Computed values

crystal; symmetry; theory; total magnetic moment per atom [μB per atom]
CuPd3O4; Pmna; HSE; 0.0